## Mg at the coincidence interface of Rh(111) with O-terminated α-quartz SiO2(0001), one solute atom per 0.81 nm², matched at 13:4 surface cells, rotated by 13.9°, SiO2 strained by -1.5% and -1.5%
r²SCAN results
remark: this method missed its lab check; an idealized interface, with no sites tried inside the SiO2; a lower, rearranged form isn't counted; the host has moments that may be an artifact; the fracture surfaces are metastable; the bare oxygen-rich face may have a lower form
ΔW_sep per solute atom (Rice-Wang), solute on the Rh fracture surface, negative for embrittlement: 2.12 eV
solute-induced change in work of separation, with the solute on the Rh side after fracture: 0.42 J/m^2

## interfacial Cr in the Cu(111)/N-TiN(111) coincidence interface (N-terminated TiN), interfacial solute density of one atom per 0.66 nm², 4:3 surface cells in coincidence at 30°, TiN side strained by -2.4% and -2.4%
r²SCAN results
remark: this method missed its lab check; an idealized interface, with no sites tried inside the TiN; the two sides sheared, so it depends on the coverage
ΔW_sep per solute atom (Rice-Wang), solute on the Cu fracture surface, negative for embrittlement: 1.04 eV
solute-induced change in work of separation, with the solute on the Cu side after fracture: 0.25 J/m^2

## As substituted for Si at the Ta-terminated WC-type TaN(0001) // Pnma NiSi(010) coincidence interface, interfacial solute density of one atom per 1.42 nm², 5:19 surface cells in coincidence at 7.4°, TaN side strained by 3.5% and -3%
PBEsol results
remark: the same calculation in r2SCAN missed its lab check; an idealized interface, with no sites tried inside the TaN; the conductor would break within itself first
free-surface minus interface segregation energy per solute atom (Rice-Wang, negative = embrittling), with the solute on the TaN fracture surface: -2.06 eV

## Ge at the Σ5 (310)[001] symmetric tilt grain boundary in fcc Ir, one solute atom per 0.94 nm²
PBEsol results
remark: only its sign in r2SCAN was checked against measurements
Δ(2γ_int) per solute atom in the Rice-Wang model, solute in the as-cleaved position (negative = embrittling): -0.48 eV

## Ar at the Σ9 (114)[1-10] symmetric tilt grain boundary in bcc Mo, one solute atom per 0.84 nm²
r²SCAN results
remark: only its sign was checked against measurements
Rice-Wang change in cleavage work per impurity atom (negative when embrittling), impurity at its minimum-energy site on either cleaved surface: -5.92 eV
change in the Griffith work of interfacial separation due to the solute (most stable site on either fracture surface): -1.13 J/m^2

## Sb substituting for Si at the coincidence interface of tetragonal MoSi2(110) with N-terminated WC-type TaN(0001), one solute atom per 0.71 nm², matched at 4:9 surface cells, rotated by 0.1°, TaN strained by 2.8% and 2.5%
RPBE results
remark: the same calculation in r2SCAN missed its lab check; an idealized interface, with no sites tried inside the TaN; the fracture surfaces are metastable
free-surface minus interface segregation energy per solute atom (Rice-Wang, negative = embrittling), with the solute on the TaN fracture surface: -1.05 eV

## Ni substituting for Ir at the Σ5 (310)[001] symmetric tilt grain boundary in IrAl with the CsCl structure, Γ = 1/0.85 atoms/nm²
r²SCAN results
remark: not checked against measurements
Rice-Wang change in cleavage work per impurity atom (negative when embrittling), impurity at its minimum-energy site on either cleaved surface: -0.05 eV
change in the Griffith work of interfacial separation due to the solute (most stable site on either fracture surface): -0.01 J/m^2
FS segregation energy of the solute from a substitutional site in bulk IrAl, minimum-energy site on either fracture surface (negative = bound): -0.29 eV

## interstitial C at the coincidence interface of Si-terminated NiSi2(111) with O-terminated α-quartz SiO2(0001), interfacial solute density of one atom per 0.88 nm², 7:4 surface cells in coincidence at 19.1°, SiO2 side strained by 2.4% and 2.4%
PBEsol results
remark: the same calculation in r2SCAN missed its lab check; an idealized interface, with no sites tried inside the SiO2; the partner has distorted; the conductor would break within itself first; the bare oxygen-rich face may have a lower form
free-surface minus interface segregation energy per solute atom (Rice-Wang, negative = embrittling), with the solute on the NiSi2 fracture surface: -0.24 eV

## Cr segregated at the Σ3 (112)[1-10] symmetric tilt grain boundary in fcc Cu, Γ = 1/0.63 atoms/nm²
RPBE results
remark: only its sign in r2SCAN was checked against measurements
Rice-Wang change in cleavage work per impurity atom (negative when embrittling), impurity at its minimum-energy site on either cleaved surface: 0.26 eV

## Zr substituting for Si at the coincidence interface of Si-terminated CoSi2(111) with Ta-terminated WC-type TaN(0001), one solute atom per 0.86 nm², matched at 7:12 surface cells, rotated by 10.9°, TaN strained by -2.2% and -2.2%
r²SCAN results
remark: this method missed its lab check; an idealized interface, with no sites tried inside the TaN; the conductor would break within itself first
free-surface minus interface segregation energy per solute atom (Rice-Wang, negative = embrittling), with the solute on the TaN fracture surface: 2.36 eV
areal change in work of separation caused by the solute (negative if embrittling), solute on the TaN fracture surface: 0.44 J/m^2

## Co in place of Ni at the Σ = 9 (221) symmetric tilt grain boundary (tilt axis [1-10]) in CsCl-type NiAl, Γ = 1/0.74 atoms/nm²
r²SCAN results
remark: not checked against measurements; the cut leaves faces that lie above the crystal's plain ones
Rice-Wang change in cleavage work per impurity atom (negative when embrittling), impurity at its minimum-energy site on either cleaved surface: -0.27 eV
change in the Griffith work of interfacial separation due to the solute (most stable site on either fracture surface): -0.06 J/m^2
FS segregation energy of the solute from a substitutional site in bulk NiAl, minimum-energy site on either fracture surface (negative = bound): -0.09 eV

## Mn at the coincidence interface of Cu(111) with two sheets of 2H-MoS2, one solute atom per 1.04 nm², matched at 19:12 surface cells, rotated by 6.6°, MoS2 strained by -0.2% and -0.2%
RPBE+D4 results
remark: the same calculation in r2SCAN missed its lab check; an idealized interface, with no sites tried inside the MoS2; includes a transfer of charge that parted faces wouldn't have
free-surface minus interface segregation energy per solute atom (Rice-Wang, negative = embrittling), with the solute on the MoS2 fracture surface: 2.05 eV